HSE06 + Boltzmann transport with a constant mean free path run on Zr3Cu4Si2 (space group P-62m, #189), at the r2SCAN equilibrium geometry (remark: the same calculation in r2SCAN missed its lab check) finished: 1/(e·abs(mean RH)) at 295 K = 0.788 ×10²² cm⁻³, 295 K Hall mobility per nm of MFP = 2.53 cm²/(V s)
r²SCAN run on amorphous ternary oxide containing indium and gallium in a mole ratio of 1 to 1, O atom (bonded to 2 In and 1 Ga; 3.80 Å from the defect) at interstitial H (charge -1; as H on metal; nearest metals Ga at 1.6 Å, Ga at 2.0 Å, Ga at 2.8 Å, In at 3.2 Å and In at 3.2 Å) (remark: such values missed their lab check; a learned potential made the glass; usually not the lowest form at this charge) finished: C_Q(¹⁷O) = 4.99 MHz, ηQ = 0.47
r²SCAN+rVV10 run on clean (111) facet of Cu, reaction [C2H5O]* + HfCp(NMe2)3 → NMe2* + [C2H5O]Hf(C5H5)(NMe2)2 (HfCp(NMe2)3 = (cyclopentadienyl)tris(dimethylamido)hafnium) at a full inhibitor layer of ethanol (bound by EtOH → C2H5O* + ½ H2; 4.7 per nm²), less one molecule per cell,, A = 1.48 nm² per cell (remark: not checked against measurements; from a constrained structure, not a true saddle) finished: transition-state energy referenced to the reactants at infinite separation = -0.12 eV, Ea from the adsorbed state = 0.76 eV
DD-PBE0 on r²SCAN+rVV10 cells run on TiSi2O6, amorphous phase (remark: a learned potential made the glass) finished: calculated tail-to-tail band gap = 7.10 eV
TASK run on nitrogen vacancy near the Si3N4/Si(001) interface, z = 0.3 Å into a-Si3N4 (z = 0 at interface 1), bonding neighbors: 3 Si (remark: one site in one model; one charge is only metastable; a nearby site is lower; a lower state of another sort isn't counted; the carrier is trapped on other atoms nearby; the defect moves or rebonds away from this site; not converged with the cell's size; the same calculation in HSE06 missed its lab check) finished: +1/0 trap level above the silicon valence band edge = -0.28 eV
vdW-DF2 run on AlH3(NMe3) adsorbed on bare RuAl(110), coverage 1.00 × 10¹⁴ cm⁻², molecular state (remark: partly dissociated, with a bond stretched by over 18%) finished: shortest Al(adsorbate)-Ru(surface) bond length = 2.60 angstrom
r²SCAN+rVV10 run on hydroxylated monoclinic ZrO2(-111) surface bearing 4.5 bridging OH/nm², after 4.5 OH/nm² were substituted by F, surface area of 1.33 nm² per cell (remark: from a provisional projection) finished: bond-averaged F-Zr ICOHP for added F atoms with Zr coordination number 2 = -3.54 eV, ICOBI-derived mean bond order of F–Zr bonds formed by added F having 2 Zr in the first coordination shell = 0.39
B3LYP-D4/C-PCM with 12 explicit outer waters run on aqueous [ReO3(OH)(H2O)], trigonal bipyramidal, singlet (remark: a species may have a lower form) finished: average Re–O distance to the oxo ligands = 1.722 angstrom, average Re–O(hydroxide) bond length = 1.851 angstrom, ⟨r(Re–OH2)⟩ = 2.382 angstrom, average number of HBs donated to the outer solvating waters = 3, average hydrogen-bond number ⟨NHB⟩ (donor: outer waters, acceptor: solute) = 3
r²SCAN run on GaAs (space group F-43m), Ga on As's site at the perfect screw dislocation, Burgers vector 1/2⟨110⟩, line along ⟨110⟩, core structure: glide set, reconstructed with a double period, one defect per 16.0 Å of line (remark: not checked against measurements) finished: charge transition level ε(0/-1) at the dislocation core, relative to the bulk VBM = 0.48 eV, charge transition level ε(-1/-2) at the dislocation core, relative to the bulk VBM = 0.72 eV, (+1/0) transition level above the bulk valence band maximum for the defect in bulk material = 0.05 eV, (0/-1) transition level above the bulk valence band maximum for the defect in bulk material = 0.21 eV, (-1/-2) transition level above the bulk valence band maximum for the defect in bulk material = 0.52 eV
PBEsol (partly with r²SCAN force constants) + T-matrix and Boltzmann transport run on cubic aluminum monophosphide, Mg_Al defect, N_defect = 1e20 cm^-3, charge state -1, free-carrier scattering omitted (remark: the same calculation in r2SCAN missed its lab check on dopants that give free carriers; the defect's scattering is probably a little low) finished: κL (300 K, boundary MFP 20 nm) = 10.2 W m-1 K-1, κL (300 K, boundary MFP 100 nm) = 21.7 W m-1 K-1, κL (300 K, boundary MFP 1000 nm) = 41.1 W m-1 K-1
r²SCAN+rVV10 run on OH-covered 4H-SiC (0001) face (one OH per topmost silicon atom), Al atom (bonded to 3 Cl, and to 3 O of the surface) of intact adsorbed AlCl3, adsorbate coverage of 1.02 per nm² (remark: an idealized termination) finished: shortest Al-Cl bond distance = 2.22 angstrom, max. Al-Cl bond distance = 2.23 angstrom, closest Al–O contact distance to the surface = 2.04 angstrom, largest Al(adsorbate)–O(surface) bond distance = 2.05 angstrom, Δz above the uppermost heavy atom of the adsorbate-free surface = 1.3 angstrom
HSE06 run on wurtzite GaN doped with Sc (50% of all cation sites), with the dopants restricted to alternating c-planes, Ga24Sc24N48 supercell, zero stress, monodomain (remark: not checked against measurements) finished: stiffness tensor element c11 = 274 GPa, stiffness tensor element c12 = 122 GPa, stiffness tensor element c13 = 120 GPa, stiffness tensor element c33 = 212 GPa, stiffness tensor element c44 = 62 GPa
HSE06 on r²SCAN geometries run on amorphous In-Ga-Zn oxide (In:Ga:Zn = 10:1:1), O atom (bonded to 3 In; 3.62 Å from the defect) at interstitial H (charge +1; as a hydroxyl; nearest metals In at 2.5 Å, In at 2.7 Å, Ga at 2.7 Å, In at 2.8 Å and In at 2.9 Å) (remark: such values missed their lab check; a learned potential made the glass; includes a lasting rearrangement of the glass) finished: C_Q(¹⁷O) = 3.86 MHz
RPBE run on ScAl (space group Pm-3m, #221), Sc_i defect (remark: the same calculation in r2SCAN missed its lab check on diffusion in compounds; its lowest form is Sc on Al's site plus Al interstitial; a lower path may exist) finished: migration energy = 1.29 eV, activation energy for diffusion (formation + migration), stoichiometric crystal at 300 °C = 4.67 eV, Em relative to the lowest metastable minimum on the path = 0.70 eV
r²SCAN run on heavily doped InAs (F-43m) with 1.56% substitution of As by Ge ([Ge] = 2.8×10²⁰ cm⁻³), regular array of uncharged dopant atoms, r2SCAN+rVV10-optimized cell of the undoped host, spin-orbit effects omitted (remark: not checked against measurements) finished: rigid-band EV − EF of the undoped host at the same hole density = 0.115 eV, rigid-band DOS at EF of the host at the same p-type carrier concentration = 3.7e+21 per eV per cm³
LAK ΔSCF on r²SCAN geometries run on amorphous In-Ga-Zn oxide (In:Ga:Zn = 3:1:1), In atom (with a share of the trapped electrons; neighbours O at 2.21, 2.27, 2.40 and 2.50 Å; nearest metal Zn at 2.63 Å; 2.54 Å from the defect) at interstitial H (charge -1; as a hydroxyl; nearest metals In at 2.5 Å, Zn at 2.7 Å, In at 2.7 Å, In at 2.8 Å and Zn at 3.1 Å) (remark: not checked against measurements; a learned potential made the glass; it may ionize in a larger cell; metals trap two of the electrons, and in HSE06 such forms are almost never as stable as charge +1; without the cell's charged background, about 0.2 eV higher per unit of positive charge) finished: In 3d BE shift vs. mean In BE of the defect-free film = -0.44 eV